Computed values

Formula; System; Functional; Remark; Length of the shortest adsorbate-to-surface Si-Mo bond [Å]
SiH4 adsorbed on bare Mo(110); coverage 0.89 per nm², intact; rev-vdW-DF2; "partly dissociated, with a bond stretched by over 18%; at best metastable, as a reacted form is lower in r2SCAN+rVV10"; 2.52